DFT results

PBEsol + defect scattering theory gives interstitial Sc in ScSi (Cmcm) (remark: not checked against measurements; another form has nearly the same energy) an orientationally averaged specific residual resistivity (dilute limit) of 40.2 μΩ cm per at.%.

r2SCAN meta-GGA gives an In atom (neighbours O at 2.02, 2.09, 2.11, 2.17 and 2.22 Å; nearest metal Zn at 3.04 Å; 4.54 Å from the defect) at interstitial H (charge 0; as H on metal; nearest metals Zn at 1.7 Å, Zn at 1.9 Å, In at 2.7 Å, Ga at 2.9 Å and Ga at 3.1 Å) in InGaZnO4 quenched into the amorphous state at 270 K ps⁻¹ (remark: a learned potential made the glass; the structure isn't a minimum in HSE06; this method's Ga and In couplings were 30 to 70% too small in two measured radicals; the isotropic part lacks core polarization; this form is never the stable one in HSE06) a ¹¹⁵In isotropic hyperfine coupling constant of -32.7 MHz, a ¹¹⁵In hyperfine coupling tensor principal component (smallest in magnitude) of -30.7 MHz, a principal ¹¹⁵In hyperfine coupling constant of intermediate magnitude of -33.2 MHz and a ¹¹⁵In hyperfine coupling tensor principal component (largest in magnitude) of -34.2 MHz.

transition-state theory on optB88-vdW//r2SCAN+rVV10 predicts that the reaction Mo(CO)6 → Mo(CO)5* + CO* at a full inhibitor layer of acetylacetone (enol) (bound by Hacac → C5H7O2* + ½ H2; 2.7 per nm²) on clean (110) facet of W (A = 1.48 nm², P = 10 Pa) (remark: not checked against measurements; from a constrained structure, not a true saddle; other bonds change too; the inhibitors move aside, over an unknown barrier; the top may be a constrained point on the way into the layer; with estimated vibrations) has an activation energy of the reaction from the adsorbed state, from the local Arrhenius slope at 250 °C of 2.40 eV, a log k (base 10, k in s⁻¹) for the surface reaction from the adsorbed state at 250 °C of -12.7, a log10 of the back-reaction rate constant in s⁻¹ at 250 °C of -1.2 and a log10 of the site-normalised forward rate (s⁻¹) at 250 °C, reverse step neglected of -21.3.

HSE06 ΔSCF on r2SCAN geometries gives an O atom (neighbours Zn at 1.88 Å (which has 3 O), Zn at 1.93 Å (5 O), Zn at 1.94 Å (4 O); 3.32 Å from the defect) at an O vacancy (charge 0; the missing O was bonded to 2 In and 2 Zn; nearest metals Zn at 1.7 Å, In at 2.0 Å, In at 2.1 Å, Zn at 2.4 Å and In at 3.2 Å) in amorphous InGaZnO_x (In/Ga/Zn molar ratio 1/1/2) (remark: not checked against measurements; a learned potential made the glass) an O 1s core-level binding energy shift relative to the O average in the defect-free film of -1.23 eV.

vdW-DF2 gives SF6 adsorbed on bare Pt(111) (coverage 0.94 per nm², intact) (remark: the same calculation in r2SCAN+rVV10 missed its lab check) an electronic adsorption energy ΔE_ads, exothermic negative of -0.25 eV.

GGA-PBEsol gives GaN with 58.3% cation-site Sc doping in the layered-hexagonal (h-BN-type) phase, layers held planar (stress-free, Sc28Ga20N48 SQS supercell, one configuration) a cell length a of 3.550 Å and a cell length c of 4.482 Å.

r2SCAN+rVV10 gives an α-PbO2-type TiO2 supercell (8 formula units) containing 2 Sb_Ti and 2 N_O substitutional defects (lowest arrangement found, stress-free, space group Pc) (remark: not checked against measurements; the α-PbO2-type cell's phonons weren't tested) a smallest unit-cell parameter of 4.580 Å, a second-largest lattice parameter of 4.975 Å, a largest of the lattice constants a, b and c of 5.549 Å, a V/f.u. of 31.61 Å^3 and a maximum atomic displacement from ideal positions of 0.12 Å.

GGA-PBEsol predicts that orthorhombic Pt3Si (structure optimized with r2SCAN, axes chosen so that b > a > c) has an average carrier speed at the Fermi level of 4.52 ×10⁵ m/s.